Formula & Symmetry & Case & Functional & Remark & Result \\
\hline
MgZnSe$_2$ & Pmc2$_1$ & phosphorus replacing selenium (site 2 of 2), 1 of 16 replaced & r²SCAN & - & net spin magnetic moment per cell 1 Bohr magnetons; largest atomic spin magnetic moment 0.389 Bohr magnetons \\
MnPt$_{14}$Pd & P4/mmm & neutral platinum vacancy (site 4 of 5), 32-atom supercell & GGA-PBEsol & doubtful & net spin magnetic moment per cell 7.833 Bohr magnetons \\
Ba$_6$ZrS$_8$ & Fm$\bar{3}$m & neutral barium vacancy, 30-atom supercell & GGA-PBEsol & doubtful: the moment doesn't fit the electron count, so bands are partly filled on this k-mesh & net spin magnetic moment per cell 1.763 Bohr magnetons; largest atomic spin magnetic moment 0.230 Bohr magnetons \\
Ba$_3$W$_2$O$_9$ & R$\bar{3}$c & gallium replacing tungsten, 1 of 4 replaced & r²SCAN+rVV10 & - & net spin magnetic moment per cell 3 Bohr magnetons; largest atomic spin magnetic moment 0.617 Bohr magnetons \\
Ca$_2$Br$_3$Cl & Pm & bismuth replacing calcium (next to 5 Br and 1 Cl), 1 of 8 replaced & GGA-PBEsol & - & net spin magnetic moment per cell 1 Bohr magnetons; largest atomic spin magnetic moment 0.308 Bohr magnetons \\
c-In$_2$O$_3$ & - & chromium replacing indium (site 1 of 2), 1 of 16 replaced & GGA-PBEsol & - & net spin magnetic moment per cell 2.926 Bohr magnetons; largest atomic spin magnetic moment 2.494 Bohr magnetons \\
ScMnF$_5$ & C2/c & neutral copper at an interstitial site, 28-atom supercell & r²SCAN & - & net spin magnetic moment per cell 19 Bohr magnetons; largest atomic spin magnetic moment 4.388 Bohr magnetons \\
MgCrP$_2$O$_7$ & C2 & neutral oxygen vacancy (site 3 of 4), 33-atom supercell & r²SCAN & - & net spin magnetic moment per cell 12 Bohr magnetons; largest atomic spin magnetic moment 3.361 Bohr magnetons \\
In$_3$AlN$_4$ & P3m1 & tin replacing aluminum (site 2 of 2), dopant: Sn, 25% & GGA-PBEsol & doubtful & net spin magnetic moment per cell 0.118 Bohr magnetons; largest atomic spin magnetic moment 0.023 Bohr magnetons \\
SrTa$_4$O$_{11}$ & P6$_3$22 & magnesium replacing tantalum (site 2 of 2), 1 of 8 replaced & r²SCAN & - & net spin magnetic moment per cell 3 Bohr magnetons; largest atomic spin magnetic moment 0.811 Bohr magnetons \\
Hf$_4$S$_3$Se$_5$ & Pm & bismuth replacing selenium (site 2 of 5), 1 of 10 replaced & mBEEF & doubtful & net spin magnetic moment per cell 0.113 Bohr magnetons; largest atomic spin magnetic moment 0.031 Bohr magnetons \\
Hf$_2$ZrTiS$_8$ & P3m1 & neutral sulfur vacancy (site 8 of 8), 36-atom supercell & r²SCAN+D3(BJ) & doubtful: the moment doesn't fit the electron count, so bands are partly filled on this k-mesh & net spin magnetic moment per cell 1.583 Bohr magnetons; largest atomic spin magnetic moment 0.188 Bohr magnetons \\